First-principles data

compound	space group	method	r2SCAN saturation magnetization μ_0M_s [T]
Mg2AlCr3O8	R-3m	r2SCAN	0.00